Relaxed structures from a DFT study of Zn on Si's site near the interface of amorphous SiO2 on amorphous InGaZnO4 (model 2)

They can include metastable forms and reference structures, such as a clean host or a free molecule. Learned potentials proposed many of the starting structures, and made any amorphous part.

A periodic cell (Ga20In20O150Si34Zn21, charge -2), relaxed in r2SCAN:
245
Lattice="11 0 0 0 11 0 0 0 26.7144" pbc="T T T"
Zn 6.055 3.299 0.045
O 3.499 9.071 0.118
In 8.471 5.951 0.246
Zn 9.064 1.184 0.304
O 7.258 1.772 0.498
O 4.108 3.333 0.467
Zn 10.91 3.521 0.558
O 6.74 7.175 0.721
O 6.856 9.739 0.847
O 9.831 10.541 1.026
Zn 6.046 0.506 1.111
O 6.958 4.569 1.141
Ga 2.589 10.568 1.05
Zn 2.714 7.553 1.23
O 9.713 7.779 1.183
O 4.332 0.035 1.749
Zn 2.745 2.634 1.654
O 3.962 6.178 1.709
O 1.479 9.23 1.804
O 9.765 2.517 1.915
O 1.214 4.089 1.955
O 1.783 0.965 2.065
O 9.283 5.346 2.192
In 8.466 9.226 2.244
In 5.886 6.208 2.349
Zn 10.737 0.705 2.388
Zn 10.751 6.651 2.372
In 7.951 3.376 2.577
O 1.527 6.876 2.935
In 2.827 5.21 3.188
O 6.653 1.96 3.432
O 7.536 7.555 3.4
Ga 4.642 10.205 3.392
O 3.302 3.183 3.508
O 8.992 10.785 3.546
In 0.069 3.557 3.605
Ga 1.693 8.634 3.614
O 3.587 8.726 3.686
O 6.866 5.01 3.818
O 6.436 10.127 3.753
Ga 8.583 5.958 3.892
Zn 4.915 2.361 4.15
Zn 2.078 0.967 4.17
O 0.269 1.617 4.208
Ga 7.441 0.591 4.445
O 4.454 6.146 4.433
O 3.962 0.548 4.483
O 9.253 4.056 4.453
O 10.092 6.819 4.511
O 0.994 10.029 4.614
Zn 6.927 8.57 5.042
Zn 10.21 0.131 5.088
O 1.511 4.653 5.102
Ga 5.784 5.143 5.392
Ga 3.773 7.647 5.395
O 1.854 7.773 5.557
O 8.703 1.303 5.664
O 4.71 3.591 5.775
O 5.064 8.954 5.948
Ga 2.818 3.579 6.002
In 0.33 6.29 6.094
O 8.262 9.52 6.122
O 6.222 0.928 6.249
O 6.69 6.723 6.19
O 2.418 1.77 6.273
In 9.086 3.223 6.41
Ga 1.147 9.461 6.438
O 7.138 4.224 6.479
In 4.365 10.995 6.486
O 0.024 10.945 6.924
O 4.013 6.659 7.046
Zn 6.149 2.69 7.237
O 9.623 5.306 7.197
Zn 7.9 0.362 7.272
O 2.723 9.891 7.283
Ga 0.942 1.457 7.388
Ga 7.796 5.785 7.365
O 10.888 2.957 7.489
Zn 5.583 7.757 7.491
O 10.923 8.311 7.465
Ga 9.102 8.817 7.546
O 2.806 4.051 7.817
O 8.059 2.237 8.146
O 1.129 6.092 8.228
Ga 3.011 5.847 8.31
O 8.263 7.408 8.407
O 4.456 0.609 8.582
Zn 0.01 4.513 8.63
Zn 3.368 2.47 8.8
O 8.43 10.111 8.779
O 5.443 3.056 9.017
O 1.689 1.398 9.09
O 7.205 5.27 9.12
O 5.444 8.733 9.072
Ga 0.702 7.804 9.228
In 3.562 9.721 9.178
O 2.607 7.795 9.61
Ga 8.62 2.696 9.803
O 4.132 5.696 9.824
Ga 8.756 6.171 9.845
Ga 5.664 4.64 9.925
Zn 9.887 10.577 9.986
O 0.527 9.566 10.054
O 9.962 1.502 10.229
O 9.503 4.377 10.186
In 7.116 8.96 10.23
O 10.38 7.057 10.279
In 5.297 1.336 10.408
Ga 0.711 1.989 10.498
O 3.687 2.618 10.817
O 1.05 3.797 10.867
O 7.375 2.163 11.12
Ga 3.675 7.085 11.111
O 3.514 10.597 11.08
O 7.907 7.131 11.204
O 6.132 10.61 11.306
O 8.771 9.746 11.514
Ga 2.766 3.908 11.63
O 5.897 4.734 11.774
In 1.587 10.113 11.753
Zn 10.588 4.66 11.928
O 5.284 7.826 11.87
O 0.914 1.099 12.094
O 2.962 5.686 12.229
In 9.675 7.947 12.254
O 2.712 8.275 12.334
In 7.692 0.41 12.393
Zn 6.918 3.379 12.685
In 4.441 9.63 12.723
In 6.688 6.417 12.766
O 10.761 6.279 12.898
Zn 1.462 7.019 13.142
O 0.27 9.082 13.299
O 2.647 3.396 13.412
O 6.197 1.811 13.497
O 8.063 4.703 13.598
O 10.336 3.426 13.655
O 2.384 10.539 13.832
In 0.998 2.084 13.877
O 8.153 7.588 13.852
O 8.896 0.638 13.952
In 3.487 5.07 14.236
O 5.541 10.459 14.227
O 5.28 6.223 14.425
Si 1.095 9.859 14.494
Si 9.169 4.055 14.624
Si 5.603 0.979 14.761
O 0.127 0.052 15.063
O 2.153 6.459 15.054
O 4.16 1.561 15.247
Si 9.493 10.93 15.235
Si 8.124 8.077 15.39
O 8.307 2.994 15.512
O 9.009 9.414 15.468
O 3.979 8.219 15.629
O 1.646 2.502 15.73
Si 5.274 7.251 15.712
O 1.393 8.876 15.739
O 9.838 4.978 15.809
O 6.547 8.207 15.78
Si 2.474 7.723 16.026
O 6.568 1.128 16.076
Si 3.169 2.438 16.149
O 3.888 4.007 16.172
O 8.67 7.11 16.547
O 9.14 0.738 16.586
Si 7.946 1.824 16.561
O 5.107 6.245 16.976
Si 9.347 5.779 17.132
Si 4.652 4.77 17.446
O 2.473 7.424 17.599
O 3.155 1.977 17.687
O 5.917 3.919 17.891
O 7.886 2.362 18.087
O 8.295 4.966 18.06
O 10.523 6.234 18.146
O 0.706 0.826 18.348
Si 7.356 3.783 18.631
O 3.632 4.851 18.667
Si 1.977 1.795 18.779
Si 2.517 7.911 19.14
O 1.371 3.217 19.25
O 9.762 9.816 19.172
O 2.906 9.468 19.296
Si 10.777 0.079 19.472
Si 10.799 6.588 19.711
O 1.087 7.551 19.777
O 2.815 1.064 19.967
O 3.608 7.085 19.98
O 9.873 1.191 20.247
O 7.23 3.817 20.242
Si 3.754 5.494 20.16
O 9.632 7.488 20.409
Si 2.47 10.555 20.435
O 0.056 5.175 20.48
Si 9.205 9.05 20.546
O 0.873 10.472 20.511
Si 1.197 4.023 20.652
O 5.203 5.306 20.777
O 7.615 9.097 20.92
O 2.585 4.793 21.011
Si 6.368 4.452 21.488
O 7.669 0.606 21.739
Si 9.292 0.678 21.686
O 9.746 10.071 21.74
O 0.902 2.893 21.755
O 3.099 10.261 21.858
Si 7.171 10.094 22.169
O 5.588 9.964 22.325
O 5.644 3.33 22.387
O 7.246 5.434 22.385
O 9.869 1.646 22.825
Si 4.242 10.615 22.935
O 4.484 1.184 23.115
Si 0.334 2.298 23.149
O 9.58 5.106 23.43
O 8.627 7.472 23.357
Si 4.649 2.736 23.516
Si 8.19 5.923 23.619
O 7.861 9.872 23.622
O 1.136 1.122 23.924
O 3.224 3.415 23.869
O 0.329 3.49 24.206
O 0.904 6.051 24.263
Si 8.835 8.761 24.328
O 3.782 9.972 24.328
Si 10.743 4.945 24.522
O 10.316 9.166 24.744
O 3.226 7.399 24.752
O 5.155 2.982 25.055
O 7.593 5.658 25.071
Si 2.073 6.394 25.346
Si 3.972 8.724 25.337
O 5.576 8.506 25.408
Si 1.126 1.217 25.57
Si 3.418 3.478 25.627
O 8.134 8.393 25.747
O 2.761 4.999 25.804
O 2.287 2.279 26.008
O 10.236 4.94 26.082
O 10.739 1.815 26.181
O 1.481 10.764 26.211
Si 6.728 8.497 26.523
O 1.345 7.195 26.562
In 0.027 9.05 26.711

A periodic cell (Ga20In20O150Si34Zn21, charge -2), relaxed in HSE06:
245
Lattice="11 0 0 0 11 0 0 0 26.7144" pbc="T T T"
In 0.031 9.075 0.075
O 3.499 9.1 0.093
Zn 9.229 1.175 0.223
In 8.474 5.871 0.232
O 7.386 1.453 0.338
Zn 10.91 3.642 0.663
O 6.631 6.822 0.794
O 7.207 4.165 0.889
O 6.836 9.448 0.929
Zn 6.13 0.272 0.961
Ga 2.667 10.607 1.099
O 9.936 10.578 1.058
Zn 2.666 7.625 1.209
O 9.754 7.834 1.257
In 5.455 5.119 1.517
O 4.407 0.034 1.738
Zn 2.674 2.685 1.716
O 3.795 6.209 1.667
O 1.532 9.294 1.821
O 9.828 2.537 1.927
O 1.251 4.093 2.107
O 1.863 1.001 2.168
O 9.262 5.354 2.153
In 8.531 9.26 2.278
Zn 10.732 0.767 2.457
Zn 10.698 6.699 2.488
In 8.023 3.355 2.632
O 4.038 3.614 2.72
O 1.499 6.962 2.961
In 2.814 5.337 3.279
O 6.699 1.993 3.43
Ga 4.65 10.28 3.43
O 9.014 10.866 3.534
O 6.746 5.079 3.568
O 7.8 7.781 3.561
Ga 1.696 8.686 3.637
In 0.036 3.6 3.716
Ga 8.425 6.061 3.747
O 3.549 8.857 3.803
O 6.421 10.206 3.808
Zn 4.912 2.428 4.017
Zn 2.006 0.837 4.261
O 0.272 1.656 4.275
Ga 7.458 0.638 4.42
O 9.16 3.988 4.42
O 3.94 0.678 4.465
O 10.1 6.585 4.481
O 4.238 6.186 4.603
O 0.96 10.061 4.64
Zn 10.156 0.169 5.147
O 1.576 4.598 5.062
Zn 6.92 8.646 5.065
Ga 5.739 5.208 5.181
Ga 3.727 7.745 5.492
O 4.611 3.628 5.588
O 1.775 7.822 5.6
O 8.649 1.326 5.696
O 5.051 9.051 6.002
Ga 2.822 3.641 6.129
In 0.283 6.333 6.118
O 6.617 6.749 6.12
O 8.254 9.613 6.17
O 6.156 1.006 6.319
O 2.425 1.825 6.347
In 9.009 3.253 6.398
O 7.044 4.264 6.369
In 4.323 0.082 6.505
Ga 1.111 9.492 6.48
O 0.02 10.99 6.946
Zn 6.107 2.766 7.218
O 9.534 5.32 7.172
O 3.917 6.878 7.186
Zn 7.817 0.396 7.294
Ga 7.705 5.802 7.293
O 2.696 9.941 7.297
Ga 0.906 1.515 7.407
O 10.86 3.018 7.42
Zn 5.601 7.812 7.496
O 10.863 8.361 7.496
Ga 9.043 8.862 7.589
O 2.852 4.153 7.886
O 8.03 2.306 8.15
O 1.048 6.108 8.203
O 8.184 7.421 8.345
Ga 2.951 5.972 8.387
O 4.406 0.621 8.629
Zn 10.882 4.556 8.596
O 8.365 10.134 8.833
Zn 3.324 2.512 8.859
O 5.401 3.094 9.006
O 1.631 1.488 9.11
O 7.137 5.298 9.065
O 5.424 8.742 9.118
Ga 0.625 7.834 9.243
In 3.556 9.701 9.174
O 2.52 7.778 9.635
Ga 8.582 2.722 9.815
Ga 8.659 6.213 9.801
Ga 5.616 4.678 9.917
O 4.096 5.743 9.877
Zn 9.817 10.608 10.042
O 0.445 9.574 10.098
O 9.926 1.537 10.245
O 9.448 4.413 10.166
O 10.282 7.083 10.251
In 7.056 9.02 10.283
In 5.297 1.373 10.386
Ga 0.668 2.005 10.548
O 3.704 2.648 10.857
O 1.025 3.791 10.948
O 7.339 2.173 11.124
O 3.454 10.539 11.078
Ga 3.632 7.091 11.172
O 7.837 7.17 11.181
O 6.079 10.663 11.33
O 8.703 9.768 11.564
Ga 2.742 3.899 11.684
O 5.911 4.764 11.755
In 1.545 10.099 11.759
Zn 10.537 4.686 11.917
O 5.227 7.852 11.939
O 0.899 1.092 12.123
In 9.624 7.963 12.236
O 2.946 5.67 12.282
In 7.624 0.434 12.442
O 2.657 8.261 12.352
Zn 6.892 3.402 12.689
In 6.648 6.443 12.761
In 4.373 9.653 12.756
O 10.714 6.315 12.859
Zn 1.416 7.014 13.179
O 0.247 9.077 13.311
O 6.183 1.839 13.532
O 2.644 3.383 13.461
O 8.061 4.713 13.586
O 10.336 3.451 13.653
O 8.12 7.583 13.84
O 2.388 10.504 13.828
O 8.923 0.69 13.915
In 0.97 2.108 13.888
O 5.538 10.478 14.219
In 3.463 5.06 14.277
O 5.272 6.18 14.443
Si 1.09 9.847 14.492
Si 9.162 4.072 14.61
Si 5.596 0.986 14.784
O 0.124 0.038 15.053
O 2.137 6.456 15.063
Si 9.489 10.956 15.196
O 4.155 1.545 15.282
Si 8.125 8.088 15.371
O 8.934 9.467 15.393
O 8.306 3.003 15.485
O 3.993 8.185 15.635
O 1.627 2.444 15.747
Si 5.276 7.203 15.729
O 1.407 8.874 15.739
O 9.839 4.993 15.79
O 6.562 8.135 15.819
Si 2.479 7.717 16.025
O 6.58 1.131 16.081
Si 3.144 2.403 16.176
O 3.837 3.982 16.201
Si 7.963 1.836 16.536
O 8.808 7.196 16.511
O 9.153 0.753 16.554
O 5.092 6.199 16.985
Si 9.35 5.81 17.101
Si 4.63 4.73 17.459
O 2.474 7.4 17.59
O 3.145 1.932 17.709
O 5.886 3.854 17.874
O 8.189 5.038 17.914
O 7.938 2.403 18.049
O 10.485 6.16 18.195
O 0.711 0.82 18.445
Si 7.359 3.815 18.552
O 3.637 4.84 18.695
Si 2.012 1.757 18.842
Si 2.518 7.893 19.125
O 1.445 3.193 19.311
O 2.904 9.449 19.262
O 9.797 9.813 19.275
Si 10.818 0.06 19.581
Si 10.815 6.554 19.737
O 1.089 7.532 19.749
O 2.862 1.005 20.004
O 3.61 7.09 19.977
O 7.319 3.897 20.152
Si 3.802 5.51 20.17
O 9.948 1.148 20.417
O 0.127 5.159 20.516
O 9.671 7.455 20.465
Si 2.519 10.492 20.455
Si 9.271 9.021 20.639
O 0.927 10.427 20.581
Si 1.281 4.024 20.692
O 5.281 5.378 20.719
O 7.689 9.094 21.002
O 2.658 4.806 21.057
Si 6.397 4.427 21.392
O 1.005 2.902 21.806
Si 9.443 0.601 21.87
O 9.84 9.982 21.868
O 3.158 10.103 21.853
O 7.831 0.561 21.983
O 5.615 3.225 22.081
O 5.658 10.027 22.289
Si 7.245 10.054 22.274
O 7.24 5.327 22.399
O 4.316 1.192 22.946
Si 4.285 10.603 22.894
O 10.114 1.534 22.993
Si 0.512 2.334 23.229
O 9.57 4.908 23.443
Si 5.078 2.532 23.452
O 8.683 7.28 23.475
Si 8.184 5.736 23.646
O 7.799 9.651 23.736
O 1.452 1.313 24.062
O 3.88 3.46 24.103
O 0.541 3.592 24.22
O 0.78 6.192 24.202
O 3.968 9.993 24.341
O 6.246 2.263 24.461
Si 10.761 4.96 24.512
Si 8.78 8.571 24.455
O 3.132 7.507 24.668
O 10.209 9.111 24.885
O 7.58 5.4 25.077
Si 1.952 6.561 25.264
Si 3.993 8.726 25.334
O 5.534 8.269 25.505
Si 3.459 3.774 25.627
Si 1.342 1.407 25.695
O 2.583 5.128 25.715
O 8.07 8.064 25.84
Zn 6.594 3.02 26.126
O 10.287 4.978 26.077
O 10.921 1.961 26.231
O 2.496 2.521 26.244
O 1.657 10.948 26.278
O 1.291 7.321 26.518
O 4.716 3.819 26.609
Si 6.66 8.181 26.65

A periodic cell (Ga20In20O150Si34Zn21, charge -1, net moment 1 μB), relaxed in HSE06:
245
Lattice="11 0 0 0 11 0 0 0 26.7144" pbc="T T T"
In 0.021 9.055 0.085
O 3.492 9.089 0.115
Zn 9.345 1.212 0.232
O 7.385 1.403 0.16
In 8.512 5.933 0.293
Zn 10.894 3.657 0.699
O 6.636 6.829 0.843
O 7.227 4.13 0.879
O 6.848 9.486 0.882
O 9.913 10.565 1.042
Zn 6.102 0.276 1.051
Ga 2.647 10.601 1.111
Zn 2.657 7.613 1.217
O 9.727 7.802 1.264
In 5.459 5.104 1.537
Zn 2.646 2.675 1.721
O 3.799 6.205 1.671
O 4.383 0.046 1.765
O 9.719 2.469 1.819
O 1.5 9.291 1.823
O 1.217 4.072 2.135
O 1.842 0.994 2.179
O 9.265 5.343 2.194
In 8.521 9.262 2.284
Zn 10.713 0.763 2.487
Zn 10.704 6.693 2.514
In 8.048 3.408 2.684
O 4.05 3.605 2.672
O 1.503 6.958 2.959
O 6.698 1.937 3.284
In 2.833 5.34 3.286
Ga 4.636 10.267 3.457
O 9.013 10.868 3.525
O 6.767 5.072 3.579
O 7.796 7.793 3.566
Ga 1.682 8.684 3.647
In 0.1 3.636 3.826
Ga 8.427 6.088 3.782
O 3.537 8.844 3.791
O 6.426 10.208 3.761
Zn 4.923 2.412 3.976
Zn 1.995 0.842 4.285
O 0.248 1.659 4.26
Ga 7.442 0.649 4.411
O 9.191 3.976 4.439
O 3.941 0.68 4.465
O 10.106 6.586 4.502
O 4.26 6.19 4.595
O 0.951 10.069 4.64
O 1.627 4.6 5.051
Zn 6.921 8.663 5.074
Zn 10.135 0.158 5.164
Ga 5.745 5.207 5.195
O 4.628 3.614 5.543
Ga 3.728 7.744 5.489
O 1.774 7.83 5.594
O 8.639 1.348 5.67
O 5.06 9.06 5.974
Ga 2.853 3.633 6.127
O 6.632 6.752 6.109
In 0.249 6.396 6.182
O 8.279 9.626 6.155
O 6.17 1.011 6.267
O 2.415 1.824 6.316
In 9.017 3.256 6.427
O 7.048 4.264 6.369
In 4.33 0.094 6.51
Ga 1.116 9.507 6.485
O 0.022 0.001 6.947
Zn 6.126 2.757 7.226
O 9.535 5.325 7.181
O 3.928 6.881 7.172
Zn 7.826 0.402 7.288
Ga 7.706 5.807 7.302
O 2.707 9.944 7.29
Ga 0.914 1.523 7.412
O 10.883 3.037 7.406
Zn 5.608 7.819 7.487
O 10.863 8.36 7.485
Ga 9.038 8.871 7.597
O 2.883 4.162 7.871
O 8.036 2.301 8.148
O 1.056 6.107 8.21
O 8.183 7.425 8.34
Ga 2.962 5.986 8.387
O 4.422 0.63 8.614
Zn 10.898 4.549 8.628
O 8.361 10.142 8.827
Zn 3.336 2.535 8.873
O 5.411 3.095 9.002
O 1.649 1.502 9.104
O 7.142 5.298 9.062
O 5.433 8.762 9.095
In 3.561 9.71 9.176
Ga 0.632 7.843 9.258
O 2.529 7.781 9.621
Ga 8.582 2.717 9.825
Ga 8.662 6.214 9.805
Ga 5.622 4.678 9.92
O 4.11 5.754 9.868
O 0.45 9.586 10.084
Zn 9.807 10.608 10.055
O 9.94 1.538 10.216
O 9.45 4.411 10.164
O 10.28 7.092 10.243
In 7.043 9.014 10.3
In 5.298 1.376 10.393
Ga 0.676 2.006 10.545
O 3.715 2.664 10.856
O 1.027 3.8 10.925
O 7.341 2.166 11.125
O 3.454 10.55 11.072
Ga 3.642 7.09 11.174
O 7.838 7.167 11.182
O 6.072 10.664 11.328
O 8.696 9.767 11.563
Ga 2.737 3.903 11.687
O 5.918 4.764 11.751
In 1.545 10.103 11.757
Zn 10.539 4.679 11.928
O 5.239 7.863 11.925
O 0.903 1.098 12.119
In 9.621 7.963 12.246
O 2.956 5.671 12.28
O 2.661 8.262 12.338
In 7.603 0.422 12.465
Zn 6.897 3.403 12.692
O 10.722 6.318 12.849
In 6.649 6.441 12.768
In 4.366 9.656 12.76
Zn 1.422 7.017 13.18
O 0.252 9.078 13.303
O 6.175 1.847 13.532
O 2.627 3.386 13.459
O 10.336 3.454 13.65
O 8.065 4.718 13.581
O 8.12 7.585 13.84
O 2.394 10.498 13.821
O 8.931 0.695 13.906
In 0.962 2.104 13.895
O 5.555 10.483 14.204
In 3.459 5.056 14.284
O 5.266 6.184 14.438
Si 1.093 9.846 14.488
Si 9.163 4.077 14.61
Si 5.596 0.988 14.785
O 0.128 0.042 15.042
O 2.137 6.46 15.06
Si 9.492 10.959 15.19
O 4.151 1.533 15.285
Si 8.125 8.091 15.372
O 8.933 9.471 15.383
O 8.305 3.005 15.479
O 3.991 8.189 15.634
Si 5.272 7.204 15.728
O 1.405 8.875 15.736
O 1.626 2.438 15.751
O 9.838 4.997 15.787
O 6.561 8.133 15.817
Si 2.478 7.72 16.027
O 6.583 1.132 16.078
Si 3.142 2.392 16.181
O 3.837 3.972 16.199
O 9.159 0.756 16.547
Si 7.967 1.838 16.531
O 8.811 7.202 16.511
O 5.083 6.196 16.98
Si 9.352 5.815 17.099
Si 4.628 4.726 17.456
O 2.469 7.405 17.592
O 3.141 1.921 17.715
O 5.887 3.856 17.873
O 8.191 5.043 17.914
O 7.944 2.405 18.044
O 10.487 6.164 18.194
O 0.704 0.815 18.46
Si 7.362 3.817 18.543
O 3.632 4.831 18.691
Si 2.008 1.751 18.848
Si 2.518 7.89 19.128
O 1.439 3.188 19.31
O 2.9 9.446 19.275
O 9.794 9.809 19.292
Si 10.816 0.057 19.598
Si 10.813 6.549 19.738
O 1.091 7.522 19.759
O 2.856 1.002 20.016
O 3.615 7.084 19.973
O 7.319 3.894 20.146
Si 3.789 5.502 20.164
O 9.942 1.134 20.449
O 0.11 5.151 20.518
O 9.671 7.445 20.475
Si 2.515 10.489 20.466
Si 9.274 9.01 20.648
O 0.923 10.424 20.6
Si 1.269 4.022 20.686
O 5.261 5.35 20.732
O 7.692 9.081 21.018
O 2.642 4.808 21.054
Si 6.377 4.39 21.376
O 0.995 2.902 21.806
Si 9.454 0.578 21.902
O 9.841 9.957 21.893
O 3.153 10.101 21.868
O 7.843 0.54 22.043
O 5.622 3.167 22.063
O 5.659 10.008 22.302
Si 7.247 10.031 22.29
O 7.193 5.277 22.425
Si 4.285 10.576 22.908
O 4.331 1.162 23
O 10.139 1.504 23.028
Si 0.526 2.335 23.233
Si 5.077 2.518 23.45
O 9.52 4.841 23.481
O 8.646 7.211 23.522
Si 8.143 5.675 23.655
O 7.779 9.598 23.759
O 1.502 1.343 24.062
O 3.881 3.474 24.072
O 0.54 3.6 24.222
O 0.71 6.21 24.214
O 3.975 9.967 24.358
O 6.244 2.305 24.494
Si 10.734 4.946 24.525
Si 8.762 8.524 24.471
O 3.09 7.506 24.679
O 10.187 9.063 24.905
O 7.524 5.314 25.103
Si 1.902 6.565 25.26
Si 3.972 8.706 25.351
O 5.506 8.216 25.529
Si 3.463 3.82 25.591
Si 1.41 1.432 25.691
O 2.513 5.118 25.687
Zn 6.629 3.584 25.794
O 8.049 7.998 25.856
O 10.246 4.973 26.091
O 10.995 2 26.233
O 2.575 2.534 26.254
O 1.688 10.967 26.273
O 4.76 4.001 26.502
O 1.264 7.31 26.537
Si 6.639 8.169 26.664

A periodic cell (Ga20In20O150Si34Zn21), relaxed in HSE06:
245
Lattice="11 0 0 0 11 0 0 0 26.7144" pbc="T T T"
O 3.582 9.14 0.077
Zn 9.277 1.153 0.165
O 7.449 1.385 0.58
Zn 10.915 3.602 0.583
O 6.61 6.707 0.722
O 7.244 4.052 0.912
Zn 6.136 0.148 0.961
O 6.819 9.33 1.006
O 10.237 10.611 1.043
Ga 2.758 10.709 1.139
Zn 2.829 7.692 1.228
O 9.838 9.234 1.374
In 5.487 5.081 1.623
O 9.826 2.45 1.721
Zn 2.574 2.816 1.743
O 3.815 6.18 1.66
O 4.459 0.038 1.807
O 9.261 5.872 1.837
O 1.638 9.364 1.755
O 1.084 4.253 2.106
O 1.893 1.083 2.176
Zn 10.989 6.325 2.288
Zn 10.838 0.912 2.512
In 7.957 2.861 2.477
In 8.177 9.28 2.688
O 3.949 3.643 2.78
O 1.552 7.068 2.874
In 2.848 5.425 3.332
O 8.909 0.047 3.496
O 6.54 1.849 3.497
O 6.649 5.115 3.496
Ga 4.652 10.27 3.504
Ga 8.471 5.84 3.584
Ga 1.657 8.783 3.593
O 3.515 8.872 3.795
In 0.022 3.835 3.903
O 8.006 7.628 3.856
O 6.442 10.069 3.865
Zn 4.812 2.446 4.059
O 8.938 3.885 4.113
O 0.255 1.825 4.255
O 10.357 5.987 4.294
Zn 1.997 0.955 4.376
O 3.94 0.659 4.52
Ga 7.328 0.617 4.639
O 4.253 6.267 4.609
O 0.916 10.169 4.579
Zn 10.127 0.271 5.097
O 1.681 4.665 5.076
Ga 5.732 5.244 5.158
Zn 6.881 8.527 5.272
Ga 3.657 7.796 5.5
O 1.682 7.9 5.515
O 4.624 3.66 5.625
O 8.648 1.377 5.738
O 5.002 9.064 6.031
In 0.271 6.39 6.128
O 8.252 9.653 6.134
Ga 2.842 3.689 6.18
O 6.491 6.753 6.21
O 6.188 0.973 6.308
O 2.382 1.875 6.3
In 8.951 3.324 6.32
O 7.043 4.299 6.317
Ga 1.056 9.559 6.458
In 4.32 0.073 6.564
O 10.989 0.062 6.891
O 9.489 5.369 7.033
Zn 6.094 2.809 7.209
O 3.76 6.913 7.164
O 10.837 3.107 7.281
Ga 7.671 5.835 7.306
O 2.647 9.951 7.287
Zn 7.877 0.487 7.402
Ga 0.86 1.587 7.385
O 10.822 8.396 7.446
Zn 5.443 7.769 7.577
Ga 9.002 8.905 7.594
O 2.808 4.19 7.927
O 8.002 2.387 8.134
O 0.966 6.129 8.182
O 8.177 7.434 8.323
Ga 2.869 6.017 8.435
O 4.363 0.646 8.623
Zn 10.814 4.572 8.562
O 8.329 10.16 8.834
Zn 3.29 2.554 8.896
O 5.369 3.12 8.982
O 1.583 1.557 9.075
O 7.121 5.311 9.054
O 5.354 8.784 9.129
Ga 0.572 7.877 9.242
In 3.47 9.729 9.198
O 2.458 7.767 9.616
Ga 8.546 2.757 9.822
O 4.11 5.811 9.848
Ga 8.627 6.249 9.816
Ga 5.592 4.697 9.915
O 9.439 4.446 10.121
O 0.427 9.629 10.053
Zn 9.762 10.622 10.092
O 9.901 1.561 10.178
O 10.231 7.146 10.246
In 6.971 9.021 10.337
In 5.282 1.406 10.386
Ga 0.632 2.015 10.55
O 3.696 2.678 10.86
O 0.999 3.798 10.946
O 7.311 2.187 11.114
O 3.396 10.559 11.085
Ga 3.624 7.095 11.19
O 7.789 7.18 11.186
O 6.028 10.693 11.314
O 8.646 9.774 11.568
Ga 2.704 3.895 11.708
O 5.899 4.778 11.74
In 1.491 10.101 11.768
Zn 10.523 4.684 11.929
O 5.214 7.89 11.937
O 0.855 1.098 12.119
O 2.945 5.665 12.28
In 9.576 7.974 12.266
O 2.623 8.258 12.328
In 7.543 0.426 12.487
Zn 6.877 3.421 12.69
O 10.688 6.326 12.836
In 6.613 6.447 12.783
In 4.307 9.666 12.782
Zn 1.391 7.012 13.181
O 0.225 9.077 13.306
O 6.157 1.867 13.528
O 2.591 3.383 13.473
O 10.302 3.458 13.637
O 8.036 4.725 13.588
O 8.086 7.583 13.845
O 2.373 10.48 13.827
O 8.907 0.668 13.9
In 0.917 2.106 13.904
O 5.557 10.5 14.172
In 3.426 5.051 14.298
O 5.232 6.185 14.441
Si 1.069 9.837 14.5
Si 9.138 4.08 14.612
Si 5.578 1 14.777
O 0.107 0.041 15.037
O 2.1 6.458 15.053
Si 9.47 10.938 15.186
O 4.124 1.533 15.25
Si 8.09 8.082 15.382
O 8.933 9.442 15.388
O 8.299 2.995 15.479
O 3.953 8.191 15.626
Si 5.237 7.21 15.73
O 1.37 8.866 15.748
O 1.601 2.431 15.754
O 9.825 5.001 15.78
O 6.521 8.148 15.808
Si 2.446 7.709 16.032
O 6.56 1.134 16.069
Si 3.121 2.381 16.166
O 3.813 3.963 16.199
O 9.133 0.731 16.54
Si 7.952 1.823 16.526
O 8.739 7.17 16.522
O 5.04 6.201 16.98
Si 9.353 5.811 17.104
Si 4.639 4.709 17.441
O 2.455 7.369 17.591
O 3.145 1.873 17.686
O 5.937 3.865 17.774
O 7.943 2.37 18.043
O 8.254 5.008 17.969
O 10.509 6.213 18.159
O 0.709 0.765 18.451
Si 7.37 3.788 18.528
O 3.7 4.749 18.722
Si 2.015 1.706 18.819
Si 2.55 7.836 19.133
O 1.446 3.149 19.264
O 2.93 9.393 19.275
O 9.804 9.771 19.317
Si 10.834 0.014 19.602
Si 10.831 6.523 19.72
O 1.141 7.451 19.795
O 3.673 7.024 19.944
O 2.87 0.967 19.988
O 7.252 3.826 20.124
Si 3.797 5.443 20.187
Si 2.544 10.453 20.447
O 9.969 1.097 20.459
O 0.073 5.09 20.455
O 9.709 7.414 20.493
Si 1.248 3.985 20.631
O 0.953 10.381 20.595
Si 9.307 8.972 20.682
O 5.203 5.235 20.879
O 2.594 4.795 21.032
O 7.734 9.03 21.087
Si 6.464 4.405 21.417
O 0.995 2.86 21.755
O 3.206 10.09 21.846
Si 9.489 0.545 21.913
O 9.885 9.928 21.92
O 7.882 0.503 22.085
O 7.399 5.45 22.195
Si 7.299 9.993 22.349
O 5.947 3.222 22.351
O 5.712 9.97 22.351
O 4.394 1.194 22.871
Si 4.334 10.598 22.872
O 10.174 1.478 23.038
Si 0.566 2.302 23.188
O 9.658 4.877 23.364
Si 5.184 2.44 23.541
Si 8.276 5.725 23.509
O 8.846 7.251 23.547
O 7.835 9.578 23.831
O 1.553 1.304 24.015
O 4.004 3.417 24.167
O 0.626 3.562 24.192
O 0.853 6.176 24.225
O 4 10.015 24.338
Si 10.832 4.93 24.448
Si 8.859 8.535 24.527
O 6.172 1.95 24.675
O 3.189 7.519 24.708
O 7.527 5.295 24.856
O 10.264 9.159 24.94
Si 2.03 6.538 25.28
Si 4.083 8.748 25.319
O 5.632 8.299 25.486
Si 1.412 1.42 25.631
Si 3.53 3.757 25.661
O 2.673 5.12 25.733
O 8.186 7.962 25.932
O 10.287 4.917 25.996
O 10.953 1.875 26.151
Zn 6.519 2.868 26.233
O 1.781 10.969 26.247
O 2.498 2.545 26.256
O 1.346 7.29 26.555
In 0.458 9.21 26.573
O 4.74 3.765 26.708
In 8.339 5.637 26.702
Si 6.716 8.104 26.659
